Q: What does DD-PBE0 on HSE06 geometries give for the complex formed by Al-site Ca and Al-site Hf (CaAl–HfAl) in α-Al2O3 (R-3c, rhombohedral) (charge +2, spin 1, about C1 symmetry, nucleus: Hf with 6 O at 2.00 to 2.08 Å, part of the defect, 5.36 Å from the atom with the most spin)?
A: The site spin magnetisation (Voronoi-cell integration) is 0.000 electrons.

Task: estimate the ωB97M-V/SMD//B3LYP-D4 result for the third intermediate in the aqueous cleavage of the Si-O bond of SiF3-OSi(OH)3 (a cluster model of SiO2) by H3PO4 (1 further explicit water, etchant at 1 mol/L, associative path; at this point: adduct).
Answer: Si-O Wiberg bond order (bond to the leaving group) 0.34, partial charge on the central Si from IAO population analysis 1.98 e and IAO charge on the leaving O -0.82 e

Q: What does r2SCAN ΔSCF on r2SCAN+rVV10 geometries give for a C atom (bonded to O and 2 C, and to Cu of the surface; one of 2 alike) of intact adsorbed acetylacetone (enol) on bare Cu(100) (coverage 0.99 per nm²) (remark: not checked against measurements)?
A: The core-level C 1s binding-energy shift (relative to C bonded to O and 2 C in gaseous Hacac, C-O 1.25 Å, C-C 1.43 to 1.50 Å, after adding the adsorbate-free surface's work function) is -3.28 eV, the initial-state part of the C 1s shift (relative to C bonded to O and 2 C in gaseous Hacac, C-O 1.25 Å, C-C 1.43 to 1.50 Å, after adding the adsorbate-free surface's work function) is 0.50 eV and the final-state (screening) part of the C 1s shift (relative to C bonded to O and 2 C in gaseous Hacac, C-O 1.25 Å, C-C 1.43 to 1.50 Å, after adding the adsorbate-free surface's work function) is -3.78 eV.

Q: What does r2SCAN+rVV10 on rev-vdW-DF2 geometries give for an ordered monolayer of the carboxylic acid C3H6O2 (R-COOH → RCOO* + H*, R = ethyl, H* on a surface anion) on clean rutile TiO2(110) slab (2.61 molecules per nm², 1 per cell) (remark: this kind of calculation missed its lab check; sensitive to the slab's thickness; such changes were mostly too negative)?
A: The WF shift vs. uncoated substrate (flat-band vacuum-level step) is -1.67 eV.

Task: estimate the harmonic transition-state theory on RPBE//rev-vdW-DF2 result for the reaction SiH3N(CH3)2* → N(CH3)2* + SiH3* on Ni-terminated δ-Ni2Si(100) (axes b < a < c) precovered with 2.9 CH2CHCH2 per nm² (1.05 nm² cell) (remark: the layer rearranges into a higher form than its reference, and a lower one may exist; it may split as it lands; the barrier may be too high, as the path starts above the reactants' lowest state; may be too fast, as any rise to the separated fragments isn't counted).
Answer: base-10 logarithm of the forward reaction rate constant in s⁻¹ at 200 °C -7.2, base-10 logarithm of the forward reaction rate constant in s⁻¹ at 300 °C -3.9 and base-10 logarithm of the forward reaction rate constant in s⁻¹ at 400 °C -1.6

Q: What does DFT (r2SCAN) give for an O vacancy holding one H (charge +1) in amorphous In-Ga-Zn oxide (In:Ga:Zn = 1:1:2) (remark: not checked against measurements; a learned potential made the glass; without the cell's charged background, about 0.2 eV higher per unit of positive charge; with the core hole its sign may differ; some sites include a lasting rearrangement of the glass)?
A: The ΔBE(O 1s) (initial state, with defect minus without for the same atoms, mean over O at r ≤ 4 Å from the defect, 24-site average) is 0.14 eV, the minimum over 24 defect sites of the mean initial-state O 1s core-level binding-energy shift of O atoms within 4 Å of the defect, relative to the same atoms without the defect is -0.03 eV and the initial-state O 1s ⟨EB(with defect) − EB(without defect)⟩ over the same O atoms within 4 Å of the defect (maximum of 24 sites) is 0.29 eV.

Task: estimate the r2SCAN-D4/SMD//B3LYP-D4 result for Zn-O bond cleavage in Zn(OH)(H2O)2-OGa(OH)2(H2O) (a cluster model for In, Ga, Zn or Sn oxides such as IGZO or ITO) by HF2⁻ in aqueous solution (3 further explicit waters, etchant at 1 mol/L, a path on which the metal first binds the new group) (remark: this method missed its lab check; in ωB97M-V/SMD it lies below a neighboring minimum, so is no barrier from that side; includes the metal's uptake of water; the metal may hold too few waters; forms with a further bridge, which can be much lower, were left out).
Answer: Gibbs free energy of TS3 (Zn-O bond cleavage) relative to the separated reactants at 25 °C -20.9 kJ/mol

Q: What does rev-vdW-DF2 give for multilayer MoSe2 (N = 4 layers) in AbA/BcB/CaC/AbA registry (sites lettered from the bottom, anions in capitals) (remark: not checked against measurements; sensitive to the choice of valence shells)?
A: The interlayer binding energy per interface is 22.61 meV/Å^2.

Q: What does DFT (r2SCAN) give for Si-site Rh (RhSi) in 4H-SiC (4H polytype, charge +1, on the Si site with 4 C at 1.89 to 1.90 Å)?
A: The q_Bader(C) averaged over 4 atoms 2.0 Å from the defect center is -2.08 e, the q_Bader(Si) averaged over 11 atoms 3.1 Å from the defect center is 2.73 e, the Bader charge of one C atom 3.6 Å from the defect center is -2.73 e and the q_Bader(C) averaged over 2 atoms 4.7 Å from the defect center is -2.71 e.

Q: What does r2SCAN + T-matrix and Boltzmann transport give for interstitial Zn (Zn_i) in cubic BN (neutral, 1e20 defects/cm³) (remark: this method missed its lab check)?
A: The avg. phonon-defect relaxation rate 1/τ_def (f = 3 THz) is 3.7 ns⁻¹, the avg. phonon-defect relaxation rate 1/τ_def (f = 4 THz) is 20 ns⁻¹, the avg. phonon-defect relaxation rate 1/τ_def (f = 6 THz) is 690 ns⁻¹, the avg. phonon-defect relaxation rate 1/τ_def (f = 8 THz) is 370 ns⁻¹, the avg. phonon-defect relaxation rate 1/τ_def (f = 12 THz) is 210 ns⁻¹ and the avg. phonon-defect relaxation rate 1/τ_def (f = 16 THz) is 220 ns⁻¹.

Task: estimate the harmonic transition-state theory on RPBE//rev-vdW-DF2 result for H2_ad → 2 H_ad on Ir(111) with a preadsorbed I layer of 5.8 atoms nm⁻² (1.03 nm² cell) (remark: no saddle, as the path falls straight to the products).
Answer: log10 of the reverse reaction rate per site in s⁻¹ at unit coverages and 300 °C 6.3 and log10 of the probability of reaction per impinging gas molecule at 300 °C, provided the layer does not block it -3.6

Task: estimate the LAK on r2SCAN geometries result for a Ga atom (bonded to 4 O; 3.91 Å from the defect) at an O vacancy holding two H (charge 0; as two H on metals; the missing O was bonded to 3 In and 1 Zn; nearest metals In at 2.1 Å, In at 2.1 Å, Zn at 2.3 Å, In at 2.5 Å and Zn at 2.9 Å) in a-In–Ga–Zn–O with cation ratio In:Ga:Zn = 3:1:1 (remark: such values missed their lab check; a learned potential made the glass).
Answer: NQCC C_Q for Ga-71 -8.2 MHz

Task: estimate the rev-vdW-DF2 result for cleavage of SiH3Cl* into SiH3* + Cl* on a NbSi2(10-12) slab terminated by Si and pre-covered by 7.8 CH3O per nm² (1.53 nm² cell) (remark: this method missed its lab check on clean surfaces' barriers; the surface itself rearranges; the layer rearranges into a higher form than its reference, and a lower one may exist; the saddle has no imaginary mode on a rigid slab; the barrier may be too low, as DFT didn't follow the whole path).
Answer: reverse activation barrier from the separately adsorbed products 1.43 eV

Q: What does r2SCAN+rVV10 give for the reaction Hf(hfac)* + F* + Hhfac(g) → Hf(hfac)2* + HF(g) at a top Hf atom (originally bonded to 6 F; already out on the surface, 6.3 Å from its lattice site) on fluorinated monoclinic HfO2(-111), with 18.3 F per nm² (in a rebuilt form of the surface, 1.31 nm² cell) (remark: not checked against measurements; crowded by its periodic images; the surface has many rebuilt forms, and lower ones may exist; the surface is metastable, as it has a lower form)?
A: The ΔE_rxn for the ligand-uptake step is -0.98 eV.

Q: What does r2SCAN + transition-state theory give for interstitial H in amorphous In-Ga-Zn-O with an In:Ga:Zn atomic ratio of 4:1:1 (174-atom sample no. 7) (remark: a learned potential made the glass; the activation energy is too high, to judge by measurements; corrected for the glass's own relaxation)?
A: The log10 of the defect diffusivity in cm²/s, charge +1, 100 °C is -13.4, the log10 of the defect diffusivity in cm²/s, charge +1, 200 °C is -11.2, the log10 of the defect diffusivity in cm²/s, charge +1, 300 °C is -9.7 and the log10 of the defect diffusivity in cm²/s, charge +1, 400 °C is -8.7.

Q: What does DFT (r2SCAN) give for Nb diffusion along the Σ7 (321)[-111] symmetric tilt grain boundary in bcc Mo (remark: this method missed its lab check)?
A: The vacancy-mediated migration barrier of substitutional Nb on Mo sites along [-111], as an Nb–vacancy pair is 1.91 eV, the vacancy-mediated migration barrier of substitutional Nb on Mo sites along [1-45], as an Nb–vacancy pair is 2.28 eV and the migration activation energy Em of interstitial(cy) Nb parallel to [-111] is 1.45 eV.